When Sc3SnC (space group Pm-3m) is calculated with DFT-r2SCAN, the elastic modulus c11 is 236 GPa, the elastic modulus c12 is 43.6 GPa and the elastic modulus c44 is 83.4 GPa.
We ran DFT-r2SCAN on LaZn11Al (space group C2/m) and found that its closest Zn–Zn contact distance is 2.54 Å, its shortest Zn–Al distance is 2.61 Å and its shortest La–Zn distance is 3.18 Å.
We ran DFT-HSE06 on alpha-KYbW2O8 and found that its calculated band gap Eg is 4.72 eV.
When Au1 In1 Mg5 (space group No. 123) is calculated with DFT-r2SCAN, the elastic modulus c11 is 103 GPa, the elastic modulus c12 is 17.7 GPa, the elastic modulus c13 is 41.5 GPa, the elastic modulus c33 is 70.6 GPa, the elastic modulus c44 is 42.1 GPa and the elastic modulus c66 is 24.8 GPa.
We ran r2SCAN+U shifted to the HSE06 gap on Ce1 F6 Na2 Rb1 (space group No. 146) and found that its photon energy at which the direct absorption coefficient reaches 1 μm⁻¹ is 6.17 eV, its calculated absorption onset relative to the band gap is 1.80 eV, its photon energy at which the direct absorption coefficient reaches 10 μm⁻¹ is 6.61 eV, its coefficient of direct absorption for 589 nm light is 0.00 per μm and its limiting efficiency of a 0.5-micrometre-thick solar cell based on the direct absorption spectrum is 0.0 %.
When Mn4ZnGa3 (space group Pmmm) is calculated with DFT-r2SCAN, the largest sphere-integrated spin magnetic moment is 3.58 μ_B.
We ran DFT-r2SCAN on Ca3Pt4Ga7 (space group C2/m) and found that its unscreened Drude plasma energy is 3.90 eV, its lowest unscreened intraband plasma energy over electric-field directions is 2.79 eV, its energy of the lowest plasmon mode is 13.96 eV, its plasmonic figure of merit −ε′/ε″ at 633 nm is 0.56, its total solar absorptance of an opaque surface is 33 % and its luminous transmittance of a 10 nm thick film is 25 %.
We ran DFT-r2SCAN on Zn2GaTaN4 (space group Pmn21) and found that its electron effective mass along [100] is 0.51 mₑ, its electron effective mass along the c axis is 0.64 mₑ and its electron effective mass along [010] is 0.71 mₑ.